Calculations on cubic NaFeCr₄S₈ (space group F4̄3m, no. 216) (start: HSE06) with G₀W₀@HSE06 yield a G₀W₀(HSE06) fundamental gap of 1.93 eV, a minimum spin-conserving direct band gap (HSE06+G0W0) of 2.07 eV, a CBM spin splitting ΔE_CBM (G₀W₀/HSE06) of 1.32 eV and a VBM exchange splitting ΔEex (G₀W₀/HSE06) of 0.00 eV.
Calculations on monoclinic Na₄NbO₅ (space group C2/c, no. 15) (start: HSE06) with G₀W₀@HSE06 yield a G₀W₀(HSE06) fundamental gap of 2.84 eV, a minimum spin-conserving direct band gap (HSE06+G0W0) of 2.90 eV, a CBM spin splitting ΔE_CBM (G₀W₀/HSE06) of 3.69 eV and a VBM exchange splitting ΔEex (G₀W₀/HSE06) of 0.11 eV.
Calculations on MgMn2F6 (space group P42/mnm) (start: HSE06) with G₀W₀@HSE06 yield a G₀W₀(HSE06) fundamental gap of 7.85 eV, a minimum spin-conserving direct band gap (HSE06+G0W0) of 8.04 eV, a CBM spin splitting ΔE_CBM (G₀W₀/HSE06) of 0.00 eV and a VBM exchange splitting ΔEex (G₀W₀/HSE06) of 0.00 eV.
Calculations on rhombohedral Fe₃MoO₆ (space group R3̄, no. 148) (start: HSE06) with G₀W₀@HSE06 yield a G₀W₀(HSE06) fundamental gap of 1.08 eV, a minimum spin-conserving direct band gap (HSE06+G0W0) of 1.32 eV, a CBM spin splitting ΔE_CBM (G₀W₀/HSE06) of 1.85 eV and a VBM exchange splitting ΔEex (G₀W₀/HSE06) of 2.15 eV.